Compound; Space group; Theory; E_f [eV atom⁻¹]
C8H9NO4S; P-1; r²SCAN+rVV10; -0.39
Ta3Nb5; P4/mmm; r2SCAN; 0.00